Br2 Cl1 In1 [P1], ultrathin sheet, layer count 1 by rVV10 → EA 4.68 eV